We ran PBEsol on cubic tetranickel nitride ((110)-plane biaxial strain: -0.5%) and found that its net magnetic moment is 0.28 μB per atom.
We ran r²SCAN on orthorhombic NiFe₇B₄ [Amm2] and found that its net magnetic moment is 1.35 μB per atom.
When orthorhombic RuPbO₃Se [Amm2] (with the lattice vectors of PbRuO₃S) is calculated with PBE, the net magnetic moment is 0.21 μB per atom.
We ran r²SCAN on orthorhombic FeSb (iron monoantimonide) [Cmcm] ((001)-plane biaxial strain: -2.4%) and found that its net magnetic moment is 0.00 μB per atom.
When hexagonal ReMoTe₄ [P6̄m2] (P = 3 GPa) is calculated with rVV10, the net magnetic moment is 0.10 μB per atom.
We ran PBE on monoclinic Ga₃GdO₆ [Cm] ((001)-plane biaxial strain: +2.4%) and found that its net magnetic moment is 0.70 μB per atom.
We ran r²SCAN on cubic RuTiBa₂O₆ [Fm3̄m] (initially in the Fm-3m phase) and found that its net magnetic moment is 0.20 μB per atom.
When tetragonal MnCuSb [I4̄m2] ((001)-plane biaxial strain: +1%) is calculated with PBEsol, the net magnetic moment is 0.00 μB per atom.
We ran PBE on monoclinic CoRuSi₂ [P2₁] (applied [010]–[100] shear of +1.2%) and found that its net magnetic moment is 0.24 μB per atom.
We ran PBE on rhombohedral Al₅Ag₃Mn₅ [R3m] and found that its net magnetic moment is 0.53 μB per atom.
When alpha-cobalt (starting from the P3̄m1 structure) is calculated with RPBE, the net magnetic moment is 1.63 μB per atom. Measurements on Co (P63/mmc) find a saturation moment per atom of 1.715 μB (hexagonal, near 0 K).
When cubic GaFe₃B [Pm3̄m] (ferromagnetic (111) sheets with alternating magnetization) is calculated with PBE, the net magnetic moment is 0.00 μB per atom.
When tetragonal AlAgNiMn [P4mm] is calculated with PBE, the net magnetic moment is 0.77 μB per atom.
We ran LDA on MnZnSb2O7 [C2] (-0.8% uniaxial strain along [010]) and found that its net magnetic moment is 0.45 μB per atom.
When Co2Sb2O7 [Fd-3m] is calculated with r²SCAN, the net magnetic moment is 0.00 μB per atom.
We ran HSEsol on a 2D sheet of TaCrSe₄ and found that its net magnetic moment is 0.47 μB per atom.